DFT results

rhombohedral C1 N3 O4 Sc8 (No. 166) / r2SCAN / plasma frequency 5.33 eV / rms Fermi velocity 7.28 ×10⁵ m/s / resistivity times mean free path 12.8 ×10⁻¹⁶ Ω m² / lowest plasma frequency 4.98 eV / highest plasma frequency 5.50 eV / resistivity times mean free path along best axis 12.4 ×10⁻¹⁶ Ω m²
CaAu6Zn6 (P6/mmm) / r2SCAN / plasma frequency 5.28 eV / rms Fermi velocity 7.97 ×10⁵ m/s / resistivity times mean free path 15.8 ×10⁻¹⁶ Ω m² / lowest plasma frequency 4.94 eV / highest plasma frequency 5.91 eV / resistivity times mean free path along best axis 13.7 ×10⁻¹⁶ Ω m²
rhombohedral C2 Sc1 W1 (No. 166) / r2SCAN / plasma frequency 5.22 eV / rms Fermi velocity 5.35 ×10⁵ m/s / resistivity times mean free path 10.2 ×10⁻¹⁶ Ω m² / lowest plasma frequency 4.98 eV / highest plasma frequency 5.34 eV / resistivity times mean free path along best axis 9.95 ×10⁻¹⁶ Ω m²
hexagonal Al1 Cu1 Ga1 Mg3 Y3 (No. 174) / r2SCAN / plasma frequency 3.07 eV / rms Fermi velocity 4.67 ×10⁵ m/s / resistivity times mean free path 26.3 ×10⁻¹⁶ Ω m² / lowest plasma frequency 1.74 eV / highest plasma frequency 4.71 eV / resistivity times mean free path along best axis 11.0 ×10⁻¹⁶ Ω m²
orthorhombic Ca1 Sb5 Sc4 (No. 71) / r²SCAN+rVV10 / plasma frequency 2.68 eV / rms Fermi velocity 5.61 ×10⁵ m/s / resistivity times mean free path 40.7 ×10⁻¹⁶ Ω m² / lowest plasma frequency 1.94 eV / highest plasma frequency 3.06 eV / resistivity times mean free path along best axis 31.8 ×10⁻¹⁶ Ω m²
tetragonal Bi4 Pd1 Pt1 (No. 123) / r²SCAN+rVV10 / plasma frequency 5.61 eV / rms Fermi velocity 9.44 ×10⁵ m/s / resistivity times mean free path 15.6 ×10⁻¹⁶ Ω m² / lowest plasma frequency 5.47 eV / highest plasma frequency 5.67 eV / resistivity times mean free path along best axis 15.5 ×10⁻¹⁶ Ω m²
tetragonal Al2 Cu2 Sr1 (No. 139) / r2SCAN / plasma frequency 6.03 eV / rms Fermi velocity 7.39 ×10⁵ m/s / resistivity times mean free path 10.4 ×10⁻¹⁶ Ω m² / lowest plasma frequency 4.81 eV / highest plasma frequency 6.56 eV / resistivity times mean free path along best axis 8.81 ×10⁻¹⁶ Ω m²
Sc5Rh4Si10 (P4/mbm) / r2SCAN / plasma frequency 2.98 eV / rms Fermi velocity 3.64 ×10⁵ m/s / resistivity times mean free path 22.1 ×10⁻¹⁶ Ω m² / lowest plasma frequency 1.94 eV / highest plasma frequency 4.36 eV / resistivity times mean free path along best axis 10.9 ×10⁻¹⁶ Ω m²
tetragonal Al5 Hf1 Sc4 (No. 123) / r2SCAN / plasma frequency 3.86 eV / rms Fermi velocity 4.28 ×10⁵ m/s / resistivity times mean free path 16.0 ×10⁻¹⁶ Ω m² / lowest plasma frequency 3.04 eV / highest plasma frequency 4.22 eV / resistivity times mean free path along best axis 13.4 ×10⁻¹⁶ Ω m²
CsPdS (C2/m) / r²SCAN+rVV10 / plasma frequency 2.98 eV / rms Fermi velocity 6.74 ×10⁵ m/s / resistivity times mean free path 38.5 ×10⁻¹⁶ Ω m² / lowest plasma frequency 0.17 eV / highest plasma frequency 5.06 eV / resistivity times mean free path along best axis 13.5 ×10⁻¹⁶ Ω m²
cubic Fe2 Ga1 Ir1 (No. 216) / r2SCAN / plasma frequency 5.67 eV / rms Fermi velocity 5.02 ×10⁵ m/s / resistivity times mean free path 9.40 ×10⁻¹⁶ Ω m² / spin polarisation of current 54 %
tetragonal Fe1 N1 Ni2 Rh1 (No. 123) / r2SCAN / plasma frequency 4.38 eV / rms Fermi velocity 3.16 ×10⁵ m/s / resistivity times mean free path 9.54 ×10⁻¹⁶ Ω m² / lowest plasma frequency 4.28 eV / highest plasma frequency 4.43 eV / resistivity times mean free path along best axis 9.49 ×10⁻¹⁶ Ω m²
rhombohedral Cu2 Rh1 Sn4 (No. 166) / r2SCAN / plasma frequency 6.26 eV / rms Fermi velocity 9.07 ×10⁵ m/s / resistivity times mean free path 11.8 ×10⁻¹⁶ Ω m² / lowest plasma frequency 5.23 eV / highest plasma frequency 6.72 eV / resistivity times mean free path along best axis 10.2 ×10⁻¹⁶ Ω m²
tetragonal Cr4 Ga1 V5 (No. 123) / r2SCAN / plasma frequency 3.26 eV / rms Fermi velocity 2.75 ×10⁵ m/s / resistivity times mean free path 14.6 ×10⁻¹⁶ Ω m² / lowest plasma frequency 0.93 eV / highest plasma frequency 3.93 eV / resistivity times mean free path along best axis 10.2 ×10⁻¹⁶ Ω m²
ZrTiAu2Ge4 (P4mm) / r2SCAN / plasma frequency 3.84 eV / rms Fermi velocity 4.96 ×10⁵ m/s / resistivity times mean free path 17.3 ×10⁻¹⁶ Ω m² / lowest plasma frequency 3.56 eV / highest plasma frequency 3.97 eV / resistivity times mean free path along best axis 16.7 ×10⁻¹⁶ Ω m²
orthorhombic B12 Hf1 Nb8 (No. 71) / r2SCAN / plasma frequency 4.61 eV / rms Fermi velocity 5.84 ×10⁵ m/s / resistivity times mean free path 14.3 ×10⁻¹⁶ Ω m² / lowest plasma frequency 3.93 eV / highest plasma frequency 5.14 eV / resistivity times mean free path along best axis 11.2 ×10⁻¹⁶ Ω m²
monoclinic Fr1 Te8 V5 (No. 12) / r²SCAN+rVV10 / plasma frequency 0.83 eV / rms Fermi velocity 1.25 ×10⁵ m/s / resistivity times mean free path 104 ×10⁻¹⁶ Ω m² / lowest plasma frequency 0.72 eV / highest plasma frequency 0.90 eV / resistivity times mean free path along best axis 93.5 ×10⁻¹⁶ Ω m²
rhombohedral Bi2 Ca1 Ga2 (No. 166) / r²SCAN+rVV10 / plasma frequency 1.34 eV / rms Fermi velocity 6.33 ×10⁵ m/s / resistivity times mean free path 177 ×10⁻¹⁶ Ω m² / lowest plasma frequency 1.33 eV / highest plasma frequency 1.36 eV / resistivity times mean free path along best axis 167 ×10⁻¹⁶ Ω m²
cubic Cu1 Ga1 Ir1 Pd1 (No. 216) / r2SCAN / plasma frequency 5.45 eV / rms Fermi velocity 6.60 ×10⁵ m/s / resistivity times mean free path 13.2 ×10⁻¹⁶ Ω m²
monoclinic Ag2 Se2 Sn1 (No. 15) / r²SCAN+rVV10 / plasma frequency 0.55 eV / rms Fermi velocity 3.54 ×10⁵ m/s / resistivity times mean free path 602 ×10⁻¹⁶ Ω m² / lowest plasma frequency 0.41 eV / highest plasma frequency 0.69 eV / resistivity times mean free path along best axis 415 ×10⁻¹⁶ Ω m²
tetragonal B2 Ge1 Ir5 Mg2 (No. 127) / r2SCAN / plasma frequency 3.84 eV / rms Fermi velocity 7.79 ×10⁵ m/s / resistivity times mean free path 27.4 ×10⁻¹⁶ Ω m² / lowest plasma frequency 3.12 eV / highest plasma frequency 4.98 eV / resistivity times mean free path along best axis 16.9 ×10⁻¹⁶ Ω m²
CrSi2-type WAl2 / r2SCAN / plasma frequency 2.69 eV / rms Fermi velocity 2.40 ×10⁵ m/s / resistivity times mean free path 18.4 ×10⁻¹⁶ Ω m² / lowest plasma frequency 2.61 eV / highest plasma frequency 2.73 eV / resistivity times mean free path along best axis 16.8 ×10⁻¹⁶ Ω m²
rhombohedral Ag8 Ca3 Pd1 (No. 160) / r2SCAN / plasma frequency 4.73 eV / rms Fermi velocity 6.74 ×10⁵ m/s / resistivity times mean free path 16.3 ×10⁻¹⁶ Ω m² / lowest plasma frequency 4.62 eV / highest plasma frequency 4.78 eV / resistivity times mean free path along best axis 15.7 ×10⁻¹⁶ Ω m²
orthorhombic Ag5 Pd2 Pt1 (No. 55) / r2SCAN / plasma frequency 5.06 eV / rms Fermi velocity 6.75 ×10⁵ m/s / resistivity times mean free path 14.9 ×10⁻¹⁶ Ω m² / lowest plasma frequency 4.61 eV / highest plasma frequency 5.39 eV / resistivity times mean free path along best axis 13.4 ×10⁻¹⁶ Ω m²